Calculated properties

## scheelite-type BaMoO$_{4}$
r²SCANh results
computed direct band gap: 5.43 eV
crystallographic density D$_{x}$: 4.93 g/cm3
measured: optical gap = 4.5 eV (scheelite, powder, ball-milled 5 h at 500 rpm, crystallite size 24 nm, UV-Vis absorption), density = 5.01 g/cm³ (tetragonal, 298 K)

## CrSbO$_{3}$ (R$\bar{3}$, No. 148)
r²SCAN results
crystallographic density D$_{x}$: 4.78 g/cm3
E$_{compound}$ − E$_{competing}$ phases: -4 meV/atom
cohesive energy E$_{c}$: 4.84 eV/atom

## α2-Ti$_{3}$Al
r²SCAN results
magnetic moment per atom: 0.0 μB/atom

## RhPtB (Fdd2, No. 43)
r²SCAN results
magnetic moment per atom: 0.0 μB/atom

## U$_{2}$Hf (P6/mmm, No. 191)
r²SCAN results
crystallographic density D$_{x}$: 17.56 g/cm3
E$_{compound}$ − E$_{competing}$ phases: 80 meV/atom
cohesive energy E$_{c}$: 5.68 eV/atom
density of states at the Fermi level: 1.34 per eV per atom

## BaSr$_{2}$WO$_{6}$ (R3, No. 146)
HSE06 results
computed direct band gap: 4.59 eV

## Li$_{14}$Si$_{3}$O$_{13}$ (C2, No. 5)
r²SCAN results
E$_{form}$: -2.5 eV/atom

## CaCo$_{2}$B$_{2}$ (Fddd, No. 70)
GGA-PBE results
volume per atom: 12 A^3/atom

## SrAg2SiS4 (I222)
r²SCAN results
magnetic moment per atom: 0.0 μB/atom

## Gd2MgSi2 (P4/mbm)
GGA-PBE results
E$_{form}$: -0.7 eV/atom

## calcite-type FeBO3 (R-3c), start: r²SCAN
G0W0@r²SCAN results
G₀W₀(r²SCAN) bandgap: 3.26 eV
smallest same-spin direct gap from G0W0 on top of r²SCAN: 3.27 eV
spin splitting of the conduction band edge (r2SCAN+G0W0): 0.00 eV
exchange splitting of the valence band maximum from G₀W₀ on top of r²SCAN: 0.00 eV

## Mn$_{2}$GeO$_{4}$ (Pnma, No. 62)
r²SCAN results
E$_{form}$: -1.9 eV/atom

## TlBiFeO$_{3}$Br (P4/nmm, No. 129)
r²SCAN+U+rVV10 results
E$_{form}$: -1.3 eV/atom

## Ba$_{3}$GeO$_{5}$ (I4/mcm, No. 140)
GGA-PBE results
crystallographic density D$_{x}$: 5.86 g/cm3
E$_{compound}$ − E$_{competing}$ phases: 8 meV/atom
cohesive energy E$_{c}$: 5.26 eV/atom
measured: Ba3GeO5 (tetragonal): density = 5.79 g/cm³

## tetragonal Rb$_{2}$TeBr$_{6}$ (I4/m, No. 87)
r²SCAN+rVV10 results
volume per atom: 34 A^3/atom

## ScIrF6 (Fm-3m)
r²SCAN results
shear modulus: 40 GPa
modulus of elasticity: 107 GPa

## CsKAlF5 (Pmmm)
r²SCAN results
crystallographic density D$_{x}$: 3.34 g/cm3
E$_{compound}$ − E$_{competing}$ phases: 16 meV/atom
cohesive energy E$_{c}$: 4.71 eV/atom

## Pb$_{3}$GeTe$_{4}$ (R$\bar{3}$m, No. 166)
rev-vdW-DF2 results
volume per atom: 33 A^3/atom

## Lu$_{4}$Pt$_{7}$Ge$_{6}$ (Im$\bar{3}$m, No. 229)
r²SCAN results
crystallographic density D$_{x}$: 13.96 g/cm3
E$_{compound}$ − E$_{competing}$ phases: 24 meV/atom
cohesive energy E$_{c}$: 5.69 eV/atom
density of states at the Fermi level: 0.37 per eV per atom

## Gd$_{3}$Pt$_{2}$AuBi$_{3}$ (P3m1, No. 156)
r²SCAN results
magnetic moment per atom: 0.8 μB/atom

## Sr$_{2}$AgSi$_{2}$O$_{7}$ (P$\bar{4}$2$_{1}$m, No. 113)
r²SCAN results
volume per atom: 15 A^3/atom

## Sm$_{7}$Rh$_{3}$ (P6$_{3}$mc, No. 186)
r²SCAN results
volume per atom: 27 A^3/atom

## Rb3Ag3Sb2 (R-3m)
HSE06 results
computed bandgap energy: 1.7 eV

## MgGeO$_{2}$(OH)$_{2}$ (Pm, No. 6)
r²SCAN+rVV10 results
crystallographic density D$_{x}$: 4.34 g/cm3
E$_{compound}$ − E$_{competing}$ phases: 14 meV/atom
cohesive energy E$_{c}$: 4.64 eV/atom